Calculated properties

| Compound | Symmetry | Case | Functional | Result | experiment |
|---|---|---|---|---|---|
| IrPt | P4/mmm | - | HISS | average DOS within approximately ±0.2 eV of the Fermi level 0.898 states/eV per atom | - |
| Nb2PtAl3 | Cmmm, orthorhombic | - | WC | average DOS within approximately ±0.2 eV of the Fermi level 0.345 states/eV per atom | - |
| Mn2InB2 | Cmmm | - | HISS | average DOS within approximately ±0.2 eV of the Fermi level 0.167 states/eV per atom | - |
| Ca2PdAu | Fm-3m, cubic | - | AM05 | average DOS within approximately ±0.2 eV of the Fermi level 0.465 states/eV per atom; mean carrier speed at the Fermi energy 6.886 10⁵ m/s | - |
| CSi3 | Cmcm, orthorhombic | - | mTASK | average DOS within approximately ±0.2 eV of the Fermi level 0.052 states/eV per atom | - |
| Ba3GeN | Pm-3m, cubic | - | vdW-DF2 | average DOS within approximately ±0.2 eV of the Fermi level 1.525 states/eV per atom; polycrystalline shear modulus in the Voigt-Reuss-Hill approximation 14.04 GPa; modulus of elasticity (Hill average) 36.74 GPa; C11 45.33 GPa; C12 25.14 GPa; C44 17.52 GPa | - |
| AuAg5 | P-62m, hexagonal | - | MS0 | average DOS within approximately ±0.2 eV of the Fermi level 0.289 states/eV per atom | - |
| CuAsS | P-3m1 | - | PBEsol+D3(BJ) | average DOS within approximately ±0.2 eV of the Fermi level 0.268 states/eV per atom | - |
| Ba3Ca | Fm-3m | - | WC | average DOS within approximately ±0.2 eV of the Fermi level 1.684 states/eV per atom | - |
| SnSbTe3 | P21/m | - | DFT-HSE06 | average DOS within approximately ±0.2 eV of the Fermi level 0.427 states/eV per atom | - |
| Lu2AsBi | R-3m, rhombohedral | biaxially strained by -1.2% in the (0001) plane | DFT-r2SCAN | average DOS within approximately ±0.2 eV of the Fermi level 0.149 states/eV per atom; strain energy per atom 3.103 meV/atom; direction-averaged in-plane stress σip (positive for tension) -1.593 GPa | - |
| CuAl2-type FeGe2 | - | biaxially strained by +1.6% in the (110) plane | LAK | average DOS within approximately ±0.2 eV of the Fermi level 0.322 states/eV per atom; spin polarization around the Fermi energy 18.39 %; maximum spin magnetic moment on a single atom 2.365 μ_B | unstrained FeGe2 (I4/mcm): ordered moment 1 μB (for Fe, 4.2 K, approximate) |